{"formula": "TlSe-type InGaTe2", "sg": "I4/mcm", "xc": "GGA-PBEsol", "remark": "without LO-TO splitting", "highest zone-center phonon frequency [cm⁻¹]": 218}
{"formula": "tetragonal AuInMg4", "sg": "I422", "xc": "r²SCAN", "remark": "without LO-TO splitting", "highest zone-center phonon frequency [cm⁻¹]": 259}
{"formula": "orthorhombic AlCaZn", "sg": "Imma", "xc": "PET-OMAD-S (machine-learned potential)", "remark": "without LO-TO splitting", "highest zone-center phonon frequency [cm⁻¹]": 313}
{"formula": "orthorhombic Ag4In3La2Zn", "sg": "Amm2", "xc": "GGA-PBEsol", "remark": "without LO-TO splitting", "highest zone-center phonon frequency [cm⁻¹]": 229}
{"formula": "Ga2AlSb3", "sg": "I-4m2", "xc": "r²SCAN", "remark": "without LO-TO splitting", "highest zone-center phonon frequency [cm⁻¹]": 334}
{"formula": "hexagonal B2PSeTi4", "sg": "P-6m2", "xc": "GGA-PBEsol", "remark": "without LO-TO splitting", "highest zone-center phonon frequency [cm⁻¹]": 581}
{"formula": "rocksalt CdSe", "case": "(001) in-plane biaxial strain of -1%", "experiment": "unstrained CdSe (wurtzite, P63mc): zone-centre TO phonon = 165 cm⁻¹ (single crystal, 300 K, average of A1 and E1, unpolarised light, far-infrared reflectivity)", "xc": "PET-OMat-S (machine-learned potential)", "remark": "without LO-TO splitting", "highest zone-center phonon frequency [cm⁻¹]": 95}
{"formula": "NaBC", "sg": "P63/mmc", "case": "+1.5% biaxial strain in the (0001) plane", "xc": "r²SCAN+D3(BJ)-ATM", "remark": "without LO-TO splitting", "highest zone-center phonon frequency [cm⁻¹]": 1015}